Computed values

Task: estimate the DFT (r2SCAN) result for CuSrSF in Cmme.
Answer: density 4.61 g/cm³, energy above competing phases 21 meV/atom and cohesive energy 4.67 eV/atom

Task: estimate the r2SCAN+rVV10 result for AlSeBr in Pnma.
Answer: density 3.74 g/cm³, energy above competing phases -26 meV/atom and cohesive energy 3.77 eV/atom
As measured, AlSeBr (monoclinic, P21/m) has a density of 2.98 g/cm³.

Task: estimate the r2SCAN+rVV10 result for LiZnSb in F-43m.
Answer: density 5.35 g/cm³, energy above competing phases -54 meV/atom and cohesive energy 2.47 eV/atom
When LiZnSb (GaGeLi type, P63mc) is measured, the density is 5.222 g/cm³.

Q: What does DFT (r2SCAN) give for Ag4SiO4 in P4_2/n?
A: The density is 6.65 g/cm³, the energy above competing phases is -9 meV/atom and the cohesive energy is 4.17 eV/atom.

Q: What does r2SCAN+D4 give for CdSb2S3Br2 in C2/m?
A: The density is 4.75 g/cm³ and the energy above competing phases is 3 meV/atom.

Task: estimate the r2SCAN+rVV10 result for Zn2Li3NaI8 in P-4.
Answer: density 3.90 g/cm³, energy above competing phases 30 meV/atom and cohesive energy 2.55 eV/atom

Task: estimate the HSE06+D3 result for TaGaTe4 in Cmc2_1.
Answer: density 8.23 g/cm³ and energy above competing phases 72 meV/atom

Q: What does DFT (r2SCAN) give for CsN3·H2O in Pnma?
A: The density is 2.57 g/cm³, the energy above competing phases is 144 meV/atom and the cohesive energy is 3.76 eV/atom.

Q: What does DFT (r2SCAN) give for Ag2TmSbS4 in P2?
A: The density is 5.97 g/cm³ and the energy above competing phases is 43 meV/atom.

Q: What does DFT (r2SCAN) give for Ba2Tl2O5 in Pnma?
A: The density is 7.67 g/cm³, the energy above competing phases is -21 meV/atom and the cohesive energy is 4.26 eV/atom.

Q: What does rev-vdW-DF2 give for (NO)(BF4) in C2?
A: The density is 1.90 g/cm³ and the energy above competing phases is -32 meV/atom.
Experimentally, (NO)(BF4) (orthorhombic, Pnma) has a density of 2.185 g/cm³.

Task: estimate the r2SCAN+rVV10 result for CrAgLiO4 in R-3 (spin polarization neglected).
Answer: density 3.89 g/cm³ and cohesive energy 4.48 eV/atom